Within DD-PBE0, nitrogen substituting for oxygen in amorphous InGaZnO4 with a low density of 5.53 g/cm³ (at an O site originally bonded to In at 2.13 Å, In at 2.16 Å, In at 2.22 Å, In at 2.34 Å) (remark: a learned potential made the glass; not checked against measurements, and a related check on crystals missed; a single hole may be bound too weakly; one site in one model) is found to have a transition level below conduction band (+1/0) of 1.43 eV, a transition level below conduction band (0/-1) of 1.42 eV, a transition level above valence band (+1/0) of 2.06 eV and a transition level above valence band (0/-1) of 2.07 eV.